Calculated properties

Zn5S2SeTe2 (Cm), +2% biaxial strain in the (001) plane by HSE → longest distance from Zn to its first shell of neighbours 2.690 Å, strain normal to the (001) plane -1.853 %
ordered ZnSnAs₁.₅Sb₀.₅ (C2), ε_biax = -0.8% in the (001) plane by r²SCAN → longest distance from Zn to its first shell of neighbours 2.613 Å, strain normal to the (001) plane 0.640 %
Hg₂MnZnS₂Se₂ (P1), ε_biax = +3% in the (001) plane by r²SCAN → longest distance from Zn to its first shell of neighbours 2.516 Å, strain normal to the (001) plane -2.482 %
MgZnHg₄Se₄Te₂ (Cm), at p = 4 GPa by r²SCAN → longest distance from Zn to its first shell of neighbours 2.573 Å, change in volume -6.949 %
zinc tantalum vanadium oxide ZnTaVO₆ (P1), ε_biax = +1% in the (001) plane by GGA-PBEsol → longest distance from Zn to its first shell of neighbours 1.990 Å, strain normal to the (001) plane -0.232 %
Cu₂ZnSiS₂Se₂ (Fmm2), ε_biax = -3% in the (001) plane by HSE → longest distance from Zn to its first shell of neighbours 2.431 Å, strain normal to the (001) plane 3.475 %
Li2Zn2AsP (Cm), +2.4% uniaxial strain along [100] by r²SCAN → longest distance from Zn to its first shell of neighbours 3.103 Å, mean transverse strain -0.393 %
ZnTeO4 (P2/c), at 4 GPa by HSE → longest distance from Zn to its first shell of neighbours 2.153 Å, change in volume -2.758 %